Relaxed structures from a DFT study of a Si vacancy near the interface of nitrided SiO2 on the polar faces of 4H-SiC

They can include metastable forms and reference structures, such as a clean host or a free molecule. Learned potentials proposed many of the starting structures, and made any amorphous part.

A periodic cell (C166H6N26O124Si243, charge -2, net moment 2 μB), relaxed in HSE06:
565
Lattice="10.6704 11.089 0 -11.524 11.089 0 -0.4669 -0.38 26.8402" pbc="T T T"
C -3.534 11.787 0.566
C 7.564 11.788 0.555
C 3.289 7.289 0.71
C 0.206 7.944 0.701
C 1.608 13.146 0.734
C -9.49 13.153 0.726
C 2.867 18.377 0.704
C -0.218 19.031 0.683
C -0.965 2.942 0.815
C -4.76 6.516 0.772
C -1.392 14.026 0.825
C -5.187 17.604 0.762
C 1.215 5.059 0.887
N -2.723 8.785 0.915
N 8.375 8.784 0.891
N -5.69 9.563 0.898
N 5.4 9.561 0.882
N -0.552 10.968 0.924
N 10.548 10.971 0.9
N 4.583 12.462 0.95
C 0.793 16.142 0.875
N -1.848 5.823 1.03
N -8.643 10.248 0.956
N 2.449 10.245 0.964
N -6.515 12.465 0.952
N -4.426 14.695 0.997
N 6.672 14.694 0.995
N -7.328 15.373 0.997
N 3.773 15.368 0.997
N -2.273 16.91 1.02
Si -6.071 7.852 1.317
Si 5.027 7.851 1.312
Si -1.051 9.286 1.324
Si -3.995 10.005 1.287
Si 7.103 9.997 1.272
Si -1.792 12.223 1.337
Si 9.31 12.22 1.324
Si 1.567 19.633 1.346
Si -1.476 20.374 1.311
Si 0.767 3.331 1.448
Si 2.947 5.515 1.45
Si -3.05 7.074 1.429
Si 1.993 8.547 1.356
Si -6.961 10.756 1.395
Si 4.142 10.753 1.391
Si -9.947 11.412 1.377
Si 1.153 11.41 1.387
Si -4.842 12.993 1.38
Si 6.26 12.986 1.377
Si -7.762 13.678 1.392
Si 3.339 13.674 1.392
Si 2.52 16.603 1.448
Si -3.478 18.165 1.421
Si -2.319 4.133 1.459
Si -0.16 6.248 1.492
Si 0.342 14.422 1.452
Si -2.746 15.231 1.464
Si -5.678 15.867 1.464
Si 5.418 15.862 1.462
Si -0.582 17.338 1.484
C -6.104 7.771 3.221
C 4.989 7.772 3.217
C 1.99 8.495 3.247
C -0.972 9.238 3.23
C -3.969 10.029 3.207
C 7.123 10.023 3.179
C -1.84 12.223 3.234
C 9.261 12.224 3.211
C 1.568 19.577 3.226
C -1.399 20.323 3.209
C 0.747 3.332 3.31
C -2.264 4.085 3.319
C 2.882 5.563 3.312
C -0.12 6.287 3.338
C -3.119 7.055 3.298
C -6.958 10.731 3.274
C 4.142 10.73 3.27
C -9.947 11.47 3.25
C 1.152 11.466 3.269
C -4.812 12.945 3.264
C 6.288 12.94 3.262
C -7.811 13.678 3.279
C 3.29 13.676 3.28
C 0.322 14.422 3.311
C -2.69 15.182 3.322
C -5.666 15.918 3.322
C 5.432 15.914 3.322
C 2.46 16.65 3.31
C -0.536 17.376 3.315
C -3.554 18.15 3.274
Si 8.838 10.478 3.844
Si 0.298 1.595 3.898
Si 2.453 3.826 3.93
Si -0.549 4.557 3.94
Si -3.539 5.325 3.94
Si 4.585 6.062 3.924
Si 1.591 6.785 3.925
Si -1.409 7.537 3.923
Si -4.401 8.297 3.88
Si 6.705 8.296 3.873
Si -7.399 9.001 3.886
Si 3.71 9.003 3.882
Si 0.722 9.737 3.89
Si -2.261 10.488 3.865
Si -5.252 11.229 3.9
Si 5.857 11.219 3.898
Si -8.247 11.954 3.914
Si 2.863 11.955 3.91
Si -0.125 12.696 3.903
Si -3.116 13.449 3.91
Si 7.989 13.431 3.91
Si -6.098 14.181 3.918
Si 5.005 14.173 3.917
Si 2.028 14.917 3.93
Si -0.973 15.665 3.949
Si -3.962 16.433 3.949
Si 4.156 17.149 3.924
Si 1.159 17.876 3.921
Si -1.836 18.624 3.947
Si 0.288 20.819 3.878
C -10.196 9.779 5.704
C 8.697 10.605 5.674
C -1.869 18.499 5.731
C 0.301 1.609 5.787
C 2.446 3.834 5.81
C -0.547 4.569 5.815
C -3.539 5.326 5.816
C 4.575 6.061 5.806
C 1.586 6.789 5.811
C -1.409 7.536 5.805
C -4.399 8.281 5.784
C 6.688 8.276 5.774
C -7.378 8.993 5.788
C 3.706 9 5.785
C 0.726 9.732 5.784
C -2.262 10.479 5.766
C -5.251 11.226 5.795
C 5.836 11.22 5.794
C -8.235 11.969 5.803
C 2.86 11.959 5.8
C -0.125 12.688 5.79
C -3.113 13.441 5.797
C 7.99 13.447 5.798
C -6.096 14.18 5.802
C 5.01 14.177 5.801
C 2.025 14.917 5.809
C -0.961 15.644 5.819
C -3.985 16.41 5.821
C 4.156 17.147 5.806
C 1.164 17.87 5.805
Si 0.736 3.328 6.417
Si -2.264 4.082 6.415
Si 2.877 5.561 6.423
Si -0.127 6.301 6.418
Si -3.118 7.049 6.426
Si -6.102 7.78 6.426
Si 5.002 7.781 6.423
Si 2.009 8.51 6.429
Si -0.981 9.258 6.418
Si -3.972 9.999 6.414
Si 7.138 9.979 6.418
Si -6.966 10.724 6.42
Si 4.139 10.725 6.42
Si -9.96 11.449 6.419
Si 1.154 11.456 6.405
Si -1.835 12.201 6.4
Si 9.275 12.181 6.412
Si -4.818 12.95 6.423
Si 6.288 12.938 6.422
Si -7.797 13.687 6.42
Si 3.303 13.686 6.418
Si 0.309 14.422 6.416
Si -2.687 15.188 6.409
Si -5.671 15.911 6.43
Si 5.426 15.909 6.429
Si 2.444 16.652 6.421
Si -0.581 17.432 6.406
Si -3.504 18.161 6.414
Si 1.564 19.589 6.438
C -1.404 1.104 8.285
C 0.737 3.337 8.299
C -2.268 4.09 8.287
C -5.248 4.82 8.317
C 2.878 5.563 8.301
C -0.133 6.309 8.293
C -3.115 7.045 8.318
C -6.103 7.775 8.318
C 4.994 7.777 8.315
C -9.091 8.508 8.332
C 2.006 8.51 8.327
C -0.978 9.26 8.311
C -3.971 9.995 8.307
C 7.13 9.992 8.309
C -6.959 10.726 8.318
C 4.139 10.724 8.317
C -9.94 11.456 8.293
C 1.158 11.452 8.285
C -1.834 12.193 8.278
C 6.282 12.948 8.313
C -4.818 12.953 8.312
C -7.791 13.695 8.299
C 3.309 13.69 8.296
C 0.313 14.424 8.298
C -2.695 15.182 8.284
C -5.678 15.912 8.318
C 2.453 16.65 8.3
C -0.558 17.404 8.291
C -3.539 18.14 8.316
C -1.397 20.362 8.467
Si -1.005 2.827 8.867
Si -3.964 3.588 8.935
Si 1.165 5.093 8.89
Si -1.829 5.803 8.934
Si -4.826 6.546 8.945
Si -2.686 8.773 8.94
Si -5.681 9.495 8.946
Si 5.434 9.494 8.945
Si -11.648 10.939 8.934
Si -0.543 10.986 8.934
Si -3.538 11.721 8.933
Si 7.571 11.708 8.932
Si -6.529 12.454 8.938
Si 4.575 12.452 8.938
Si -9.49 13.159 8.89
Si 1.609 13.169 8.886
Si -1.431 13.933 8.862
Si -4.389 14.687 8.933
Si 3.715 15.417 8.947
Si 0.728 16.199 8.884
Si -2.251 16.912 8.925
Si -5.235 17.642 8.939
Si -0.17 19.147 8.939
Si -3.058 19.876 8.926
Si -7.818 7.283 8.957
Si 3.294 7.279 8.956
Si 0.293 8.021 8.952
Si -8.679 10.231 8.953
Si 2.433 10.235 8.955
Si -7.376 15.416 8.95
C -1.012 2.841 10.718
C 1.621 13.154 10.748
C -1.438 13.925 10.713
C -3.958 3.597 10.832
C 1.166 5.11 10.753
C -1.825 5.803 10.836
C -4.82 6.545 10.842
C -2.683 8.781 10.834
C -5.684 9.484 10.848
C 5.411 9.485 10.849
C -0.536 10.993 10.839
C -3.535 11.724 10.831
C 7.565 11.721 10.836
C -6.531 12.455 10.836
C 4.567 12.454 10.835
C -9.473 13.161 10.752
C -4.385 14.688 10.83
C 0.742 16.194 10.75
C -2.251 16.894 10.836
C -5.25 17.633 10.841
C -7.813 7.269 10.867
C 3.28 7.271 10.864
C 0.279 8.019 10.861
C 8.391 8.775 10.851
C -8.676 10.229 10.872
C 2.422 10.229 10.867
C -11.623 11.023 10.866
C -7.376 15.419 10.861
C 3.722 15.417 10.858
C -0.13 19.089 10.881
Si 0.733 3.333 11.14
Si 0.307 14.427 11.136
Si -1.381 1.146 11.44
Si -2.23 4.064 11.434
Si -3.107 7.049 11.431
Si -3.98 10.002 11.449
Si -1.815 12.237 11.43
Si -4.825 12.965 11.434
Si 6.278 12.958 11.435
Si -2.656 15.161 11.429
Si -3.534 18.145 11.434
Si -1.405 20.373 11.431
Si -5.231 4.821 11.474
Si 2.846 5.541 11.486
Si -0.12 6.276 11.484
Si -6.113 7.751 11.49
Si 4.99 7.752 11.487
Si -9.118 8.49 11.489
Si 1.986 8.495 11.482
Si -0.98 9.283 11.47
Si 7.122 9.994 11.454
Si -6.964 10.726 11.458
Si 4.142 10.725 11.457
Si -9.939 11.489 11.506
Si 1.164 11.485 11.497
Si -7.819 13.691 11.459
Si 3.28 13.689 11.456
Si -5.657 15.915 11.473
Si 2.416 16.631 11.485
Si -0.543 17.371 11.486
C 0.734 3.33 12.865
C 0.307 14.417 12.862
C -1.374 1.179 13.344
C -3.098 7.062 13.298
C -3.988 10.012 13.337
C 7.105 10.014 13.346
C -1.797 12.262 13.33
C -4.84 12.976 13.307
C 6.255 12.976 13.309
C -3.525 18.146 13.306
C -2.195 4.053 13.355
C -5.192 4.834 13.392
C 2.824 5.503 13.428
C -0.129 6.253 13.441
C -6.128 7.723 13.415
C 4.968 7.722 13.414
C -9.126 8.487 13.381
C 1.966 8.485 13.371
C -0.986 9.315 13.382
C -6.96 10.714 13.354
C 4.134 10.714 13.351
C -7.835 13.704 13.372
C 3.26 13.703 13.367
C -2.62 15.139 13.352
C -5.617 15.922 13.393
C 2.397 16.591 13.428
C -0.556 17.337 13.449
C -1.412 20.405 13.378
C -9.929 11.51 13.503
C 1.164 11.507 13.488
Si 0.357 1.84 13.888
Si -2.692 2.36 13.923
Si 2.21 3.737 13.879
Si -0.374 4.382 13.889
Si -3.433 5.334 13.916
Si -1.419 7.585 13.948
Si -7.415 8.985 13.929
Si 3.685 8.983 13.922
Si -2.295 10.558 13.935
Si 8.805 10.555 13.938
Si -5.27 11.253 13.937
Si 5.828 11.252 13.94
Si -0.069 12.931 13.884
Si -3.116 13.45 13.915
Si 1.782 14.826 13.876
Si -0.8 15.473 13.888
Si -3.856 16.423 13.92
Si -1.845 18.678 13.946
Si -6.547 5.964 14.049
Si 4.553 5.963 14.048
Si -4.399 8.267 13.962
Si 6.702 8.266 13.964
Si -8.191 11.98 14.004
Si 2.906 11.98 13.998
Si -6.102 14.22 13.982
Si 4.993 14.218 13.982
Si 1.566 6.733 14.076
Si -10.385 9.745 14.059
Si 0.717 9.746 14.058
Si 1.137 17.824 14.078
C 0.734 3.306 15.178
C 0.306 14.387 15.175
H -4.379 8.264 15.443
H 6.708 8.259 15.446
O -3.139 5.461 15.532
O 3.483 8.942 15.547
O -3.56 16.538 15.537
O -2.719 2.2 15.566
O -7.605 8.942 15.556
O -2.546 10.742 15.573
O 8.546 10.745 15.578
O -7.879 12.065 15.63
O 3.209 12.064 15.624
O -3.132 13.282 15.557
O 4.548 5.675 15.693
N -1.588 7.781 15.665
N -5.221 11.505 15.683
N 5.867 11.507 15.686
N -6.145 14.197 15.749
N 4.942 14.198 15.748
O 4.125 16.768 15.694
N -2.013 18.867 15.667
N 0.734 9.433 15.808
N 0.31 20.52 15.814
N 1.627 6.801 15.861
N 1.206 17.887 15.864
Si -3.601 11.848 16.177
Si 7.49 11.849 16.179
H 0.718 3.28 16.266
Si -8.968 8.442 16.278
Si 2.126 8.444 16.276
Si -6.463 12.56 16.282
Si 4.626 12.561 16.281
H 0.291 14.357 16.263
Si -2.107 6.327 16.422
Si -2.529 17.412 16.421
O -0.74 5.452 16.703
Si -0.617 8.78 16.688
Si -6.509 15.586 16.725
Si 4.586 15.587 16.726
O -1.162 16.537 16.706
Si -1.041 19.865 16.689
Si 0.608 6.267 17.173
Si 0.184 17.354 17.174
O -4.974 5.177 17.709
O -2.873 6.774 17.745
O 0.027 7.691 17.72
O -5.402 16.267 17.709
O -3.297 17.859 17.744
O -0.399 18.777 17.724
O -8.52 8.442 17.811
O 2.574 8.449 17.808
O -1.313 9.701 17.824
O -3.606 11.96 17.759
O 7.483 11.96 17.761
O -7.594 15.021 17.837
O 3.501 15.026 17.84
O -1.74 20.786 17.826
O -6.614 12.608 17.901
O 4.471 12.609 17.9
Si -4.217 6.349 18.516
Si -4.64 17.436 18.515
O 1.152 5.667 18.605
O 0.73 16.753 18.606
O -5.133 7.674 18.695
O 5.969 7.672 18.698
Si -7.522 13.674 18.745
Si 3.57 13.678 18.747
O 0.282 0.664 18.826
O -0.147 11.754 18.828
O -9.005 13.077 18.954
O 2.085 13.083 18.958
Si -1.082 10.48 19.213
Si -1.507 21.569 19.211
Si -8.635 8.86 19.346
Si 2.462 8.864 19.345
O -5.067 10.338 19.306
O 6.032 10.336 19.311
Si -3.901 11.469 19.256
Si 7.196 11.469 19.258
O -9.027 10.427 19.385
O 2.07 10.431 19.386
Si -9.802 11.836 19.566
Si 1.292 11.84 19.568
Si -5.564 8.841 19.731
Si 5.535 8.839 19.734
O -2.525 10.836 19.77
O 8.575 10.842 19.77
O -3.655 5.811 19.925
O -4.079 16.893 19.923
Si 0.678 6.387 20.02
O -7.153 8.778 19.972
O 3.944 8.778 19.969
Si 0.255 17.47 20.021
O -0.958 6.213 20.12
O 1.427 7.847 20.079
O -4.11 12.81 20.129
O 6.983 12.811 20.128
O -1.381 17.296 20.122
O 1.002 18.931 20.084
O -6.905 13.869 20.218
O 4.187 13.873 20.22
O -0.378 9.835 20.563
O -0.804 20.924 20.562
Si -2.294 5.51 20.746
Si -2.718 16.596 20.745
O -2.177 3.881 20.844
O -2.601 14.967 20.849
O -4.886 8.467 21.14
O 6.207 8.465 21.145
O -10.109 11.976 21.163
O 0.985 11.977 21.166
Si -3.186 2.7 21.326
Si -3.611 13.788 21.328
O 1.182 5.681 21.393
O 0.762 16.759 21.391
Si -6.399 13.696 21.738
Si 4.697 13.696 21.739
Si -10.889 10.701 21.828
Si 0.207 10.701 21.829
O -4.981 14.469 21.88
O 6.115 14.47 21.879
O -2.531 6.104 22.219
O -3.475 10.409 22.159
O 7.622 10.41 22.155
O -6.077 12.165 22.173
O 5.018 12.163 22.168
O -2.961 17.196 22.215
O -2.462 1.833 22.488
Si -4.482 9.205 22.5
Si 6.618 9.205 22.503
O -2.891 12.92 22.492
O -7.537 14.206 22.745
O -0.571 0.073 22.77
O -9.836 9.939 22.795
O 1.261 9.939 22.796
O -0.999 11.16 22.774
O 3.564 14.202 22.753
Si 1.286 5.784 22.999
Si -2.557 11.42 23.008
Si 8.541 11.422 23.003
Si 0.86 16.866 22.997
O -5.758 9.819 23.264
O 5.342 9.821 23.267
O -3.754 8.142 23.425
O 7.349 8.145 23.428
O 1.836 4.367 23.511
Si -3.362 6.592 23.494
O 2.329 6.921 23.46
Si 4.869 11.331 23.549
O 1.418 15.456 23.518
Si -3.791 17.682 23.491
O 1.899 18.009 23.457
Si -6.229 11.329 23.552
O -4.691 5.693 23.69
O -5.127 16.79 23.679
O -0.528 17.186 23.744
O -0.096 6.112 23.754
O -7.79 11.305 23.877
O 3.308 11.305 23.874
Si 3.181 3.663 24.025
Si 2.76 14.749 24.034
Si -9.06 10.368 24.16
Si 2.038 10.369 24.16
O -2.911 11.099 24.569
O 8.185 11.104 24.563
O -6.515 7.314 24.652
O 4.579 7.319 24.662
O 4.189 4.688 24.759
Si -5.807 5.866 24.836
Si 5.286 5.868 24.83
O -2.451 6.54 24.804
Si -8.108 7.524 24.792
Si 2.987 7.527 24.798
O -5.376 11.956 24.794
O 5.721 11.965 24.788
O 3.773 15.77 24.77
O -2.881 17.614 24.8
O -8.537 9.057 24.916
O 2.558 9.059 24.918
Si -0.97 6.049 25.117
O -10.008 11.237 25.124
O 1.091 11.235 25.128
O -8.881 13.633 25.057
O 2.217 13.632 25.067
Si -1.397 17.129 25.111
O -0.045 2.174 25.226
O -0.473 13.253 25.236
O -2.812 2.36 25.359
O -3.24 13.443 25.367
O -1.122 4.471 25.48
Si -3.916 11.949 25.536
Si 7.181 11.954 25.531
O -1.547 15.551 25.478
Si 1.43 1.664 25.696
Si 1.004 12.749 25.703
Si -1.357 2.912 25.846
Si -1.784 13.996 25.854
O 2.55 6.722 26.14
O -0.298 7.141 26.144
O 2.137 17.804 26.134
O -0.717 18.224 26.126
O -5.003 5.888 26.225
O -5.437 16.965 26.217
H 0.787 4.686 26.638
H 0.374 15.758 26.626
